Crystal	Space group	Case	Theory	Theoretical band gap [eV]
SrSnNbTiO6	F-43m, no. 216	(001)-plane biaxial strain: +1.5%	WC	0.0